{"formula": "intermetallic Co₅Ga₄Al", "sg": "P4/mmm", "case": "(110) surface plane, 6.0 Å thick film", "xc": "HSEsol", "calculated bandgap energy [eV]": 0.00}
{"formula": "intermetallic Sc₄SnBi", "sg": "Imma", "xc": "r2SCAN", "mean density of states in a window of roughly ±0.4 eV centred on EF [states/eV per atom]": 0.764, "ΔH_mix relative to Sc₂Sn (P4/nmm) and Sc₂Bi (P4/nmm) [meV per atom]": -11.53}
{"formula": "RbLi₂AcBiSb", "sg": "C2/m", "xc": "SevenNet-l3i5 (machine-learned potential)", "K0 [GPa]": 17}
{"formula": "calcium lead telluride (CaPb₂Te₃)", "case": "film, in (010) orientation,, thickness ≈ 10 Å, Sr substituted for the outermost Ca", "xc": "HSE06", "ionization potential [eV]": 4.57}
{"formula": "intermetallic Ru₃Ir", "sg": "P6₃/mmc", "case": "(10-10) surface plane, 9.3 Å thick film", "xc": "HISS", "work function [eV]": 5.10}
{"formula": "intermetallic MnFe₂Ni", "sg": "P-6m2", "case": "(11-20) surface plane, 6.1 Å thick film", "xc": "r2SCAN", "mean density of states in a window of roughly ±0.2 eV centred on EF [states/eV per atom]": 0.707, "spin polarization ratio near the Fermi energy [%]": -63.08, "maximum site-projected spin moment [μB]": 4.194}
{"formula": "K₂HOBr", "sg": "P2₁/m", "case": "(010) surface plane, 8.4 Å thick film", "xc": "HISS", "ionization potential [eV]": 6.71}
{"formula": "yttrium nickel fluoride (Y₂NiF₈)", "sg": "C2/m", "case": "point defect Xeᵢ⁰, 33-atom supercell", "xc": "PBEsol+DMFT", "maximum long-time d-shell magnetic moment in the paramagnetic phase [μB]": 1.926, "largest instantaneous d-shell magnetic moment [μB]": 1.945}
{"formula": "Mo2Ir5Pt", "sg": "Amm2", "case": "Nb substituting for Mo (site 2 of 2), 1 in 8", "xc": "r2SCAN", "lattice parameter a [Å]": 4.414, "lattice constant b [Å]": 5.533, "unit cell dimension c [Å]": 9.544, "average of the 12 shortest interatomic distances from the doping site [Å]": 2.757, "lattice volume change on a per-atom basis [%]": 0.393}
{"formula": "HfGeO₄ (hafnium germanate)", "sg": "P4/nbm", "case": "point defect Ti_Hf, sublattice concentration 1/8", "xc": "vdW-DF3-opt2", "substitutional energy [eV]": 2.53}
{"formula": "Ba3Sr5Bi8O20", "sg": "Pm", "xc": "r2SCAN", "calculated bandgap energy [eV]": 2.69}
{"formula": "calcium bismuth oxide (CaBiO₃)", "sg": "P2₁/c", "case": "(010) surface plane, 12.0 Å thick film", "xc": "TM", "electron affinity [eV]": 3.34}
{"formula": "In₈Te₂Se₃S₃", "sg": "Cm", "xc": "SevenNet-l3i5+D3(BJ) (machine-learned potential)", "polycrystalline shear modulus in the Voigt-Reuss-Hill approximation [GPa]": 9.89, "Hill-averaged Young's modulus [GPa]": 26.22, "Poisson's ratio (Hill)": 0.326}
{"formula": "magnesium lead sulfide (MgPbS₂)", "sg": "R-3m", "xc": "r2SCAN", "volume [Å^3/atom]": 22.0}
{"formula": "Ti₂W₄CN₅", "sg": "P3m1", "case": "point defect V_Ti⁰ (next to 6 N), 48-atom supercell", "xc": "r2SCAN", "average outward displacement of the defect's nearest neighbors [Å]": 0.057, "maximum displacement of a host atom from its unrelaxed position [Å]": 0.180}
{"formula": "intermetallic Zr₂Cu₂Ga₃", "sg": "P2₁/m", "case": "point defect Zrᵢ⁰, 28-atom supercell", "xc": "PBEsol", "mean density of states in a window of roughly ±0.4 eV centred on EF [states/eV per atom]": 0.411}
{"formula": "B₃P₂As", "sg": "P3m1", "case": "(11-20) surface plane, 6.5 Å thick film", "xc": "HSE06", "calculated bandgap energy [eV]": 1.37}
{"formula": "intermetallic Nb₅Bi", "sg": "Cmmm", "case": "(100) surface plane, 9.2 Å thick film", "xc": "HSE06", "work function [eV]": 4.38}
{"formula": "intermetallic LaAg₂Sn", "sg": "P6₃/mmc", "case": "(10-10) surface plane, 12.4 Å thick film", "xc": "r2SCAN", "work function [eV]": 3.14}
{"formula": "intermetallic ScNi", "sg": "Pm-3m", "case": "(110) surface plane, 4.4 Å thick film", "xc": "LDA", "calculated bandgap energy [eV]": 0.00}
{"formula": "hexagonal perovskite Ba₅Ta₄O₁₅", "case": "point defect Nb_Ba (site 1 of 3), sublattice concentration 1/5", "xc": "BLYP", "total magnetization of the cell [μB]": 1.001, "maximum site-projected spin moment [μB]": 0.691}
{"formula": "intermetallic Mg₂YNi", "sg": "Cmcm", "case": "(001) surface plane, 12.3 Å thick film", "xc": "r²SCAN+rVV10", "calculated bandgap energy [eV]": 0.00}
{"formula": "CrB (chromium monoboride)", "case": "film, in (100) orientation,, around 9 Å in thickness", "xc": "HSE06", "work function [eV]": 4.32}
{"formula": "gadolinium bismuth oxide (GdBiO₃)", "sg": "Cm", "xc": "MACE-MPA-0 (machine-learned potential)", "K0 [GPa]": 62}